formula, symmetry, case, functional, remark, result
MgIr2, P63/mmc, "(10-10) surface, 4.5 Å film", optPBE-vdW, -, density of electronic states g(E) within roughly 0.2 eV on either side of the Fermi level 0.764 states/eV per atom
GaAlSeS, P3m1, -, rVV10, without LO-TO splitting, highest phonon wavenumber at q = 0 (without LO–TO splitting) 409 cm^-1
Y3NiGa3Si2, P-62m, -, DFT (PBEsol), without LO-TO splitting, highest phonon wavenumber at q = 0 (without LO–TO splitting) 324 cm^-1
hexagonal Cu3Sn intermetallic, "P63/mmc, hexagonal", "tungsten incorporated on the tin sublattice (WSn), dopant: W, 25%", r2SCAN+SOC, -, density of electronic states g(E) within roughly 0.4 eV on either side of the Fermi level 0.394 states/eV per atom
delta′-NbN, P63/mmc, "Ag substituting for Nb, 1 in 18", BEEF-vdW, -, density of electronic states g(E) within roughly 0.4 eV on either side of the Fermi level 0.268 states/eV per atom
CsCl-type NpAs, Pm-3m, "(110) surface, 14.6 Å film", MACE-MPA-0 (machine-learned potential), -, γ_surf 0.9 J m-2
famatinite Cu3SbS4, I-42m, -, HSE06 hybrid DFT, -, density of electronic states g(E) within roughly 0.4 eV on either side of the Fermi level 0.039 states/eV per atom
rhombohedral strontium nickel silicide (SrNiSi2), "R-3m, rhombohedral", "arsenic incorporated on the silicon sublattice (AsSi), 1 of 16 replaced", vdW-DF2, -, substitution energy -0.1 eV